Calculated properties

Task: estimate the binary-encounter-Bethe (BEB) theory on Hartree-Fock orbitals with an ωB97M-V threshold result for gaseous GaMe(OSiH3) (name: methyl(siloxo)gallium) (remark: not checked against measurements).
Answer: 8 eV total electron ionisation (EI) cross-section 0.0155 Å², 10 eV total electron ionisation (EI) cross-section 0.274 Å², 12 eV total electron ionisation (EI) cross-section 0.544 Å², 15 eV total electron ionisation (EI) cross-section 1.61 Å², 20 eV total electron ionisation (EI) cross-section 4.15 Å² and 30 eV total electron ionisation (EI) cross-section 7.72 Å²

Task: estimate the r2SCAN+rVV10 result for the reaction ZnEt2 → ZnEt* + Et* (dissociative adsorption) on clean molybdenum (110) surface (1.12 nm² supercell) (remark: the saddle may be that of another motion).
Answer: change in activation energy on including ZPE, with the adsorbed state as the initial state -0.01 eV and zero-point energy correction to the transition-state energy relative to the separated reactants -0.05 eV

Q: What does HSE06 on r2SCAN geometries give for an O atom (bonded to 1 In, 1 Ga and 2 Zn; 3.21 Å from the defect) at an O vacancy (charge +2; the missing O was bonded to 2 Ga and 1 Zn; nearest metals Ga at 2.1 Å, Zn at 2.2 Å, Ga at 2.6 Å, Zn at 3.0 Å and In at 3.2 Å) in amorphous form of InGaZnO4 (remark: such values missed their lab check; a learned potential made the glass)?
A: The oxygen-17 quadrupolar coupling C_Q is -2.93 MHz.

Q: What does transition-state theory on RPBE give for isolated Ir(ads) on biaxially strained Co(0001) (ε = −1.5%, compressive) (remark: not checked against measurements)?
A: The hopping rate per path in the easiest direction at 25 °C is 7.6e+09 s⁻¹, the hopping rate per path in the easiest direction at 100 °C is 2.3e+10 s⁻¹ and the hopping rate per path in the easiest direction at 250 °C is 8e+10 s⁻¹.

Q: What does r2SCAN+rVV10 give for a freestanding (0001)-oriented film of wurtzite AlN (P63mc, 7 cation layers thick) (adsorbate-free) (remark: not checked against measurements; unsure, as the film's gap is nearly or fully closed in r2SCAN+rVV10; it may have no barrier to the lower form; only metastable)?
A: The vacuum level (VL) offset of the +P face with respect to the −P face is -2.30 eV.

Q: What does ωB97M-V//r2SCAN+rVV10 give for HCl adsorbed on GaN(10-10), with one NH2 on each top Ga and one H on each top N (coverage 1.01 per nm², intact) (remark: not checked against measurements; at best metastable, as a reacted form is lower in r2SCAN+rVV10)?
A: The adsorption energy, negative when adsorption is favourable is -0.20 eV.

Q: What does LAK give for interstitial O in a stack of amorphous SiO2 between Ru(0001) electrodes with 1.1 more O per nm² (3.5 Å inside the electrode from interface 1, 10.5×10¹³ per cm²) (remark: one site in one model; not checked against measurements)?
A: The E_f at the electrode's EF (O2 molecule reference) is 0.87 eV.

Task: estimate the transition-state theory on ωB97M-V//r2SCAN+rVV10 result for the reaction C2H5S* + H* → EtSH at a full inhibitor layer of ethanethiol (bound by EtSH + OH* → C2H5S* + H2O; 4.5 per nm²) on amorphous Al2O3 surface bearing 7.2 OH groups per nm² (surface cell area 1.11 nm²) (remark: r2SCAN+rVV10 missed its lab check on layers' densities and losses; an unconfirmed saddle; one patch of a glass that a learned potential made; the slab has a lower form; with estimated vibrations).
Answer: log10(net TOF / s⁻¹) at 150 °C, without competing reactions -3.7, log10(net TOF / s⁻¹) at 250 °C, without competing reactions 0.3, log10(net TOF / s⁻¹) at 350 °C, without competing reactions 3.0 and log10(net TOF / s⁻¹) at 450 °C, without competing reactions 4.9